First-principles data

When Fm-3m Cu(100) on Cmcm CrB(010), fit 3 is calculated with r²SCAN+rVV10, the interface separation energy is 3.66 J/m2 and the smallest cross-interface atomic separation is 1.96 angstrom.